InGaSe3S2 [Cc] by r²SCAN+rVV10 => average volume per atom 25 Å3/atom